P substituting for Si at the (211) twin boundary in C11b MoSi2, substituting for Si 1.2 Å from the boundary plane, one solute atom per 0.85 nm²
functional: DFT (r2SCAN)
remark: not checked against measurements
solute binding energy relative to a substitutional site in bulk MoSi2, negative if bound: -0.40 eV

Si substituting for Mo at the tetragonal MoSi2(110)/Ti-terminated TiN(111) coincidence interface, antisite areal density 1/0.71 nm⁻², 4:9 coincidence-site supercell, twisted by 0.1°, with 0.9% and 0.6% strain on TiN
functional: DFT-PBEsol
remark: not checked against measurements; an idealized interface, with no sites tried inside the TiN
impurity segregation energy at the most favourable site with respect to a substitutional lattice site in bulk MoSi2 (negative = exothermic): -3.80 eV